Calculated properties

Q: What does ωB97X-D3(BJ) give for the product adduct of the vapor-phase abstraction step WOF4 + SiCl3 → WOF3 + SiCl3F (spin multiplicity 2)?
A: The S − S(separated reactants) at 298 K and 1 bar is -142.7 J/(mol K), the q_Hirshfeld (first reactant fragment) is -0.31 e and the Nα − Nβ on the first reactant fragment is 1.00.

Q: What does ωB97X-D3(BJ) give for an intermediate of the gas-phase silylation Pt(CH3)2(cod) + Si2Cl6 → Pt(SiCl3)(CH3)(cod) + SiCl3CH3 (singlet, whose only reacting bonds are the old Pt-C and the new Pt-Si; cod: 1,5-cyclooctadiene)?
A: The S − S(separated reactants) at 298 K and 1 bar is -217.2 J/(mol K), the Pt–Si bond length (additional bond between the reactants) is 2.40 Å, the Mayer bond order for the additional inter-reactant Pt-Si bond is 0.78 and the q_Hirshfeld (first reactant fragment) is 0.31 e.

Task: estimate the ωB97X-D3(BJ) result for the product complex of the gas-phase protolysis Ir(Me-amd)(CO)2 + HCl → IrCl(CO)2 + HMe-amd (singlet; HMe-amd: N,N'-dimethylacetamidine, Me-amd: N,N'-dimethylacetamidinate).
Answer: S − S(separated reactants) at 298 K and 1 bar -140.5 J/(mol K) and q_Hirshfeld (first reactant fragment) 0.21 e

Q: What does ωB97X-D3(BJ) give for the reactant complex of the gas-phase ligand exchange WH2Cl4 + BH3 → WH3Cl3 + BH2Cl (singlet)?
A: The S − S(separated reactants) at 298 K and 1 bar is -154.5 J/(mol K), the W–B bond length (additional bond between the reactants) is 2.39 Å, the Mayer bond order for the additional inter-reactant W-B bond is 0.50, the H–B bond length (additional bond between the reactants) is 1.39 Å, the Mayer bond order for the additional inter-reactant H-B bond is 0.36 and the q_Hirshfeld (first reactant fragment) is 0.14 e.

Task: estimate the ωB97X-D3(BJ) result for the reactant complex of the gas-phase protolysis Ti(CH3)Cl3 + CH3OH → Ti(CH3O)Cl3 + CH4 (singlet).
Answer: S − S(separated reactants) at 298 K and 1 bar -151.1 J/(mol K) and q_Hirshfeld (first reactant fragment) -0.22 e

Q: What does ωB97X-D3(BJ) give for the product complex of the gas-phase protolysis Nb((CH3)3CN)(N(CH3)2)3 + CH3OH → Nb((CH3)3CN)(N(CH3)2)2(CH3O) + HN(CH3)2 (S = 0)?
A: The S − S(separated reactants) at 298 K and 1 bar is -168.9 J/(mol K) and the q_Hirshfeld (first reactant fragment) is 0.16 e.

Q: What does ωB97X-D3(BJ) give for the pre-reactive complex for the protonolysis reaction Ti(CH3O)F3 + CH3OH → Ti(CH3O)2F2 + HF in the gas phase (S = 0)?
A: The S − S(separated reactants) at 298 K and 1 bar is -155.0 J/(mol K) and the q_Hirshfeld (first reactant fragment) is -0.22 e.

Task: estimate the ωB97X-D3(BJ) result for the reactant complex of the gas-phase protolysis NbH3Cp2 + HI → NbH2Cp2I + H2 (singlet).
Answer: S − S(separated reactants) at 298 K and 1 bar -134.1 J/(mol K) and q_Hirshfeld (first reactant fragment) 0.07 e

Q: What does ωB97X-D3(BJ) give for the pre-reaction complex of the gas-phase abstraction Sb(N(CH3)2)3 + O → Sb(CH3NCH2)(N(CH3)2)2 + OH (triplet state)?
A: The S − S(separated reactants) at 298 K and 1 bar is -87.7 J/(mol K), the Sb–O bond length (additional bond between the reactants) is 1.83 Å, the Mayer bond order for the additional inter-reactant Sb-O bond is 1.51, the q_Hirshfeld (first reactant fragment) is 0.54 e and the Nα − Nβ on the first reactant fragment is 1.93.

Task: estimate the ωB97X-D3(BJ) (ωB97X-V for some structures) result for an intermediate formed when WOF4 undergoes gas-phase ligand exchange with Al(C2H5)3 to yield WO(C2H5)F3 and Al(C2H5)2F (total spin 0, having both the existing and the new bonds).
Answer: S − S(separated reactants) at 298 K and 1 bar -181.3 J/(mol K)

Task: estimate the ωB97X-D3(BJ) result for an intermediate of the gas-phase ligand exchange Co(Me-amd)2 + AlH3 → CoH(Me-amd) + AlH2(Me-amd) (quartet, with both the old and the new bonds; Me-amd: N,N'-dimethylacetamidinate).
Answer: S − S(separated reactants) at 298 K and 1 bar -175.1 J/(mol K), Co–Al bond length (additional bond between the reactants) 2.45 Å, Mayer bond order for the additional inter-reactant Co-Al bond 0.41, Co–H bond length (additional bond between the reactants) 1.86 Å, Mayer bond order for the additional inter-reactant Co-H bond 0.29 and q_Hirshfeld (first reactant fragment) 0.07 e

Q: What does ωB97X-D3(BJ) give for the reactant complex of the gas-phase protolysis WOCl4 + HN(CH3)2 → WO(N(CH3)2)Cl3 + HCl (S = 0)?
A: The S − S(separated reactants) at 298 K and 1 bar is -177.1 J/(mol K) and the q_Hirshfeld (first reactant fragment) is -0.16 e.

Q: What does ωB97X-D3(BJ) give for an intermediate of the gas-phase ligand exchange Pt(acac)2 + Al(CH3)2Cl → Pt(acac)Cl + Al(acac)(CH3)2 (singlet, with both the old and the new bonds; acac: acetylacetonate)?
A: The S − S(separated reactants) at 298 K and 1 bar is -174.7 J/(mol K) and the q_Hirshfeld (first reactant fragment) is 0.16 e.

Task: estimate the ωB97X-D3(BJ) result for the reactant complex (RC) of Hf(N(CH3)2)4 + HCOOH → Hf(N(CH3)2)3(HCOO) + HN(CH3)2, a gas-phase protolysis (S = 0).
Answer: S − S(separated reactants) at 298 K and 1 bar -170.9 J/(mol K) and q_Hirshfeld (first reactant fragment) 0.13 e

Task: estimate the ωB97X-D3(BJ) result for the reactant complex of the gas-phase protolysis Co(Me-amd)2 + N2H4 → Co(Me-amd)(NH2NH) + HMe-amd (quartet; HMe-amd: N,N'-dimethylacetamidine, Me-amd: N,N'-dimethylacetamidinate).
Answer: S − S(separated reactants) at 298 K and 1 bar -149.6 J/(mol K), q_Hirshfeld (first reactant fragment) -0.18 e and Nα − Nβ on the first reactant fragment 2.95

Task: estimate the ωB97X-D3(BJ) result for the reactant complex of the gas-phase abstraction Ru(EtCp)2 + F → Ru(cyclo[C(CH2CH2)CHCHCHCH])(EtCp) + HF (spin multiplicity 2).
Answer: S − S(separated reactants) at 298 K and 1 bar -110.5 J/(mol K), Ru–F bond length (additional bond between the reactants) 2.31 Å, Mayer bond order for the additional inter-reactant Ru-F bond 0.43, q_Hirshfeld (first reactant fragment) 0.41 e and Nα − Nβ on the first reactant fragment 0.78